DFT results

the NbAu2 (10-10) surface (P6/mmm, hexagonal) (16.0 Å film) was studied in HSEsol+SOC (remark: doubtful: it includes the strain energy of another functional's geometry), where its surface energy σ equals 2.50 J m⁻².

Within PET-OMat-S (machine-learned potential), the AgCu3 (11-20) surface (R-3m, rhombohedral) (6.6 Å film) is found to have a surface energy σ of 1.21 J m⁻².